compound  space group  method  remark  net magnetization [μB per atom]
Ba₂SnOS₃  #11  r2SCAN+rVV10  -  0.00
Rh₄Te  #129  DFT-PBE  -  0.00
Rb₃AlF₆  #225  DFT-r2SCAN  -  0.00
Sr₂Ca₂Ag  #139  DFT-r2SCAN  -  0.00
BaSn₂P₂  #166  DFT-r2SCAN  -  0.00
MgMnCl4  P2/c  r2SCAN+U  the magnetic order is undecided  0.00
RbYb₂Br₅  #140  r2SCAN+rVV10  -  0.00
K₄MgAs₂  #115  DFT-PBE  -  0.00
U₁₀Si₉  #12  DFT-r2SCAN  -  0.00
NdSn₄Sb₄  #164  DFT-PBEsol  4f moments left out  0.00
Rb₂Mn₆Se₇  #12  DFT-PBE  -  0.00
Na2BeH4  Fddd  DFT-PBE  -  0.00
BaBeGe  #194  DFT-r2SCAN  -  0.00
SbBrF₂  #14  r2SCAN+D4  -  0.00
K₂MgBeF₆  #225  DFT-PBE  -  0.00
LiTiPtGa  P4/nmm  DFT-r2SCAN  -  0.00